Calculated properties

Crystal & Case & Theory & Work function (WF) [eV] & Shortest interfacial bond length to substrate Ta [Å] & Average Bader charge of the first-layer atoms [e] & Size of the outermost atomic layer's Hirshfeld spin moment, per atom [μB] & ε$_{d}$ − E$_{F}$ (top layer) [eV] \\
\hline
pseudomorphic iron on tantalum (110) & film thickness 1 ML & r²SCAN+rVV10 & 3.94 & 2.53 & -0.26 & 2.72 & -1.04 \\